{"compound": "InGaS2", "space_group": "P-1", "method": "r²SCAN", "E_f [eV/atom]": -0.69}
{"compound": "lutetium tantalate", "space_group": "C2/c", "system": "temperature: 300", "method": "Boltzmann equation in PET-MAD, on a structure that the potential relaxed and DFT didn't", "relative weight of the Wigner coherence term in κ_lat at 300 K (BTE with an ML interatomic potential) [%]": 6, "proportion of heat-carrying phonon scattering due to 4-phonon interactions at 300 K (Peierls-Boltzmann equation, machine-learning force field) [%]": 5, "phonon mean free path at 50% cumulative lattice thermal conductivity at 300 K (BTE, machine-learning potential) [nm]": 20.0, "lattice contribution to the a-axis thermal conductivity at 300 K (MLFF + BTE) [W/mK]": 6.60, "κ_lat along the b axis at 300 K from the phonon Boltzmann equation with a machine-learned potential [W/mK]": 3.84, "κph ∥ c (300 K, BTE, ML potential) [W/mK]": 6.49}
{"compound": "SnHf₂BaO₆", "space_group": "R3m", "method": "r²SCAN", "computed Kane parameter Ep for the transition across the lowest direct bandgap [eV]": 2.04}
{"compound": "Os₂Zr", "space_group": "Fd3̄m", "method": "r²SCAN", "E_f [eV/atom]": -0.37}
{"compound": "Lu2MgOs", "space_group": "P4/mmm", "method": "GGA-PBEsol", "magnetization M [Bohr magnetons per atom]": 0.00}
{"compound": "K2SiH3F3", "space_group": "R3m", "method": "r²SCAN+rVV10", "average volume per atom [Å³ per atom]": 13.4}
{"compound": "ZrVO₇P", "space_group": "R3̄", "method": "r²SCAN", "average volume per atom [Å³ per atom]": 17.4}
{"compound": "Cs3Ir2Br9", "space_group": "P63/mmc", "method": "r²SCAN", "E_f [eV/atom]": -1.15}